RuF adsorbed on Ru/Si-terminated CsCl-type RuSi(110) precovered with 14.4 Ru per nm², 0.97 nm² cell by rev-vdW-DF2 (remark: the surface itself rearranges; the program warned about an electronic state) => shortest bond from adsorbate Ru to surface Ru 2.48 Å, Ru-F bond length within the adsorbate 1.85 Å